{"formula": "La2CdGeO6", "sg": "#123", "xc": "GGA-PBEsol", "volume per atom [Å³ per atom]": 13.0}
{"formula": "MnGa2O4", "sg": "Fd-3m", "xc": "GGA-PBEsol", "volume per atom [Å³ per atom]": 10.7}